Calculated properties

Task: estimate the HSE06 hybrid DFT result for oxygen-site sulfur in SrZnC2O6 (R-3) (16.7% S substitution).
Answer: unit-cell edge length a 5.078 Å, unit-cell parameter c 17.70 Å, mean distance between the dopant and the closest atom 1.757 Å and volumetric strain based on volume per atom 12.10 %

Task: estimate the rVV10 result for a 2D slab of AsSe2 (C2/m) (3-layer slab).
Answer: valence band maximum below the vacuum level 5.20 eV

Q: What does HSE06 hybrid DFT give for Mg4ZrZn5(110) surface (P4/mmm) (t_film = 6.8 Å) (remark: doubtful: it includes the strain energy of another functional's geometry)?
A: The γ_surf is 0.96 J/m².

Q: What does HSE06 hybrid DFT give for NbPt6In (P4/mmm)?
A: The D(E) averaged from about 0.4 eV below to about 0.4 eV above EF is 0.201 states/eV per atom.

Q: What does r2SCAN meta-GGA give for silicon-site gallium (site 3 of 4) in SiO2 (silicon dioxide) (P2_1/c) (1 out of 16)?
A: The net spin magnetic moment per cell is 1 μ_B and the largest on-site spin moment is 0.360 μ_B.

Task: estimate the r2SCAN meta-GGA result for a thin (11-20)-oriented layer of BaPdAs (~9 Å thick, outermost Pd replaced by Pt).
Answer: D(E) averaged from about 0.2 eV below to about 0.2 eV above EF 0.796 states/eV per atom

Task: estimate the DFT (PBEsol) result for a neutral As interstitial in Ga4N2PAs (Cm) (32-atom cell, from the pure elements) (remark: doubtful: the cell isn't fully relaxed).
Answer: ΔEf 2.40 eV

Task: estimate the r²SCAN+rVV10 result for CsCl-type cobalt monosilicide.
Answer: D(E) averaged from about 0.4 eV below to about 0.4 eV above EF 0.491 states/eV per atom, near-EF spin polarization -63.49 % and largest on-site spin moment 0.968 μ_B

Q: What does HSE06 hybrid DFT give for NbNi7 (P-6m2) (remark: doubtful: the average over energy may be far from the value at the Fermi level itself, and can even change the other way)?
A: The D(E) averaged from about 0.4 eV below to about 0.4 eV above EF is 0.708 states/eV per atom.

Q: What does r2SCAN meta-GGA give for platinum-site indium in orthorhombic platinum silicide (Pnma) (1 out of 16)?
A: The unit-cell edge length a is 5.674 Å, the cell parameter along the b axis is 3.644 Å, the unit-cell parameter c is 5.966 Å, the average nearest-neighbor distance at the 10-coordinate dopant site is 2.783 Å and the volumetric strain based on volume per atom is 2.296 %.

Q: What does PET-OMat-S (machine-learned potential) give for NbRu5(100) surface (Cmmm) (t_film = 3.8 Å)?
A: The γ_surf is 2.65 J/m².

Q: What does r2SCAN meta-GGA give for Co4Pd3(110) surface (Immm) (t_film = 10.5 Å)?
A: The D(E) averaged from about 0.2 eV below to about 0.2 eV above EF is 0.766 states/eV per atom, the near-EF spin polarization is -67.59 % and the largest on-site spin moment is 2.092 μ_B.

Task: estimate the SCAN+rVV10 result for Ir4Ni (R-3m).
Answer: D(E) averaged from about 0.2 eV below to about 0.2 eV above EF 1.047 states/eV per atom

Task: estimate the rVV10 result for a sheet of CuSO4 (P21/m) (1 layer) (remark: not the ground state; doubtful).
Answer: hole effective mass (harmonic mean over directions) 2.573 mₑ

Task: estimate the r2SCAN meta-GGA result for CuFeCoGe2 (Pmma) (remark: doubtful: the cells may be in different spin or electronic states, so their differences needn't come from the stated change).
Answer: volume 12.5 Å³/atom

Q: What does DFT (PBEsol) give for wolframite-type FeMoO4 (P2/c)?
A: The lowest zone-center optical phonon frequency (negative if imaginary) is 106.1 1/cm.

Task: estimate the DFT (PBEsol) result for Mg3CdCu6Si2 (P3m1).
Answer: volume 13.9 Å³/atom

Task: estimate the HSE06 hybrid DFT result for Sn substituting for Nb in CrNbCN (R3m) (1 in 7) (remark: doubtful: it includes the strain energy of another functional's geometry).
Answer: substitution energy 4.97 eV

Q: What does MACE-MPA-0 (machine-learned potential) give for a neutral gold vacancy (site 3 of 5) in MgAu14Al (P4/mmm) (32-site supercell, all Δμ = 0 relative to the elemental phases)?
A: The ΔEf is 0.46 eV.

Task: estimate the SevenNet-l3i5 (machine-learned potential) result for MgRuO4 (P2_1/c).
Answer: bulk modulus 154 GPa

Q: What does HSE06 hybrid DFT give for CuZnBi(110) surface (F-43m) (t_film = 8.7 Å) (remark: doubtful)?
A: The vacuum work function is 3.79 eV.

Q: What does r2SCAN meta-GGA give for Ti2Ru4Ni2Al3Si (I4mm)?
A: The calculated electronic band gap is 0.00 eV.

Q: What does MACE-MPA-0 (machine-learned potential) give for MgPd2Ag6 (C2/m)?
A: The modulus of rigidity (Hill average) is 31.53 GPa, the VRH Young's modulus is 84.68 GPa, the Voigt-Reuss-Hill Poisson ratio ν_VRH is 0.343, the polycrystalline longitudinal elastic wave velocity vl is 3.739 km s⁻¹, the polycrystalline transverse sound velocity is 1.829 km s⁻¹ and the Debye temperature from elastic constants is 236.4 K.

Task: estimate the HSE06 hybrid DFT result for LuSi (lutetium monosilicide) (P2_1/m).
Answer: D(E) averaged from about 0.4 eV below to about 0.4 eV above EF 0.371 states/eV per atom, modulus of rigidity (Hill average) 74.72 GPa, VRH Young's modulus 179.5 GPa, Voigt-Reuss-Hill Poisson ratio ν_VRH 0.201, polycrystalline longitudinal elastic wave velocity vl 4.881 km s⁻¹ and polycrystalline transverse sound velocity 2.985 km s⁻¹